1. Si$_8$C$_7$Ge (No. 6), +2.25% uniaxial strain parallel to [001]: DFT (LDA) DOS near E$_F$ (about ±0.4 eV) 0.087 states/eV per atom
2. SnGeSi2O8 (P3): DFT (r2SCAN) unit-cell edge length a 5.228 angstrom, lattice constant c 9.195 angstrom, volumetric mass density 2.864 g/cm³, mean distance to the closest neighbouring atom 1.676 angstrom, minimum first-shell coordination distance d$_{min}$ of Sn 1.909 angstrom, first-shell Sn bond distance (max.) 1.941 angstrom
3. InGa$_3$Al$_2$As$_6$ (No. 156), (11$\bar{2}$0) plane strained biaxially by +0.5%: vdW-DF-C09 calculated minimum direct band gap 0.271 eV
4. Pb$_4$Zr$_2$Sb$_2$O$_{13}$ (No. 44), under 6 GPa pressure: DFT-PBEsol electron effective mass m* 0.34 m_e